We ran r2SCAN+SOC on a HfPdCuGa(110) slab (space group F-43m, No. 216) (6.6 Å film) and found that its density of electronic states g(E) within roughly 0.2 eV on either side of the Fermi level is 0.528 states/eV per atom.
When an Y3RuGa3Ge2(10-10) slab (space group P-62m, No. 189) (6.0 Å film) is calculated with WC, the density of electronic states g(E) within roughly 0.2 eV on either side of the Fermi level is 0.656 states/eV per atom.
When Ti2CuH2 (space group I4/mmm) is calculated with OFR2, the density of electronic states g(E) within roughly 0.2 eV on either side of the Fermi level is 0.648 states/eV per atom.
When a BaSr2Ca4(11-20) slab (space group P3m1, No. 156) (6.0 Å film) is calculated with r2SCAN, the density of electronic states g(E) within roughly 0.2 eV on either side of the Fermi level is 1.541 states/eV per atom.